{"compound": "beta-sodium disulfide", "space_group": "#194", "method": "DFT (PBEsol)", "remark": "doubtful", "static dielectric constant": 7.9}
{"compound": "InScO3", "space_group": "R3c", "method": "DFT (PBE)", "static dielectric constant": 17.7}
{"compound": "Al3P2As", "space_group": "P3m1", "system": "-1% uniaxial strain along [0001]", "method": "DFT (PBE)", "static dielectric constant": 10.8}
{"compound": "aluminum chloride (AlCl3)", "space_group": "#12", "system": "biaxial ε_∥ = -1.5%, (001) plane", "method": "PBE+D3(BJ)", "static dielectric constant": 5.6}
{"compound": "Na6S5O", "space_group": "#157", "system": "biaxial ε_∥ = -1.5%, (0001) plane", "method": "DFT (PBEsol)", "remark": "doubtful", "static dielectric constant": 8.0}
{"compound": "ordered Mg0.5Zn0.5O", "space_group": "#26", "system": "under uniaxial strain of +1% in the [100] direction", "method": "DFT (r2SCAN)", "static dielectric constant": 7.1}
{"compound": "α-lithium aluminate", "system": "under uniaxial strain of -1.5% in the [0001] direction", "method": "DFT (PBE)", "static dielectric constant": 11.8}
{"compound": "AlB3N4", "space_group": "#160", "system": "under an applied pressure of 3 GPa", "method": "DFT (PBE)", "static dielectric constant": 8.6}
{"compound": "lanthanum oxide (La2O3)", "space_group": "#191", "system": "P321 before optimization", "method": "DFT (PBE)", "static dielectric constant": 22.5, "experiment": "La2O3 (P-3m1): static permittivity = 30 (approximate value)"}
{"compound": "zinc-blende CdS", "space_group": "F-43m", "system": "-1% uniaxial strain along [001]", "method": "DFT (PBEsol)", "remark": "doubtful", "static dielectric constant": 9.9, "experiment": "unstrained CdS (P63mc): static permittivity = 9.5 (single crystal, surface-wave substrate)"}
{"compound": "hexagonal InGaO3", "space_group": "#194", "system": "under uniaxial strain of +3% in the [0001] direction", "method": "DFT (PBEsol)", "static dielectric constant": 13.5}
{"compound": "NaBiTi2O6", "space_group": "R3", "method": "DFT (PBEsol)", "static dielectric constant": 74.4, "experiment": "Bi0.5Na0.5TiO3 (alloy, R3c): static permittivity = 302.6 (ceramic, at 1 kHz)"}
{"compound": "rocksalt strontium selenide", "method": "DFT (LDA)", "static dielectric constant": 11.3, "experiment": "static permittivity = 8.5"}
{"compound": "ordered Mg0.75Zn0.25O", "space_group": "#25", "system": "biaxial ε_∥ = +0.75%, (010) plane", "method": "DFT (PBEsol)", "static dielectric constant": 8.5}
{"compound": "ordered Sn0.5Ge0.5O2", "space_group": "#65", "method": "DFT (PBEsol)", "remark": "doubtful", "static dielectric constant": 13.6}
{"compound": "ordered AlSeCl0.5Br0.5", "space_group": "#25", "system": "biaxial ε_∥ = +2.4%, (001) plane", "method": "PBE+D3(BJ)", "static dielectric constant": 25.9}